Within r²SCAN, the SrLaNi2N2(001) surface in P-4m2 is found to have a work function φ of 2.37 eV.

Within r²SCAN, the ErPt2Si2(101) surface in I4/mmm is found to have a work function φ of 3.57 eV.

the CaPtBi(110) surface in F-43m was studied in r2SCAN+rVV10, where its work function φ equals 3.63 eV.

Within r²SCAN, the Ca2Ir3Si(0001) surface in R-3m is found to have a work function φ of 2.54 eV.

The (001) surface of CsNaPd4As4 in P4/mmm was studied in r²SCAN, where its work function φ equals 1.15 eV.

The (011) surface of AcThB2C2 in P-1 was studied in r²SCAN, where its work function φ equals 2.35 eV.

The (010) surface of ThPt in Cmcm was studied in r2SCAN+rVV10, where its work function φ equals 2.86 eV.

The (10-10) surface of YZrRe4 in P-3m1 was studied in PBE, where its work function φ equals 3.46 eV.

The (001) surface of NbPt in Cmcm was studied in PBE, where its work function φ equals 4.50 eV.

The (001) surface of ThSiTe in P4/nmm was studied in r2SCAN+rVV10, where its work function φ equals 4.76 eV.

Within PBE, the Th2GeS(001) surface in P4/nmm is found to have a work function φ of 2.23 eV.

the AgCuO2(100) surface in C2/m was studied in r²SCAN, where its work function φ equals 5.83 eV.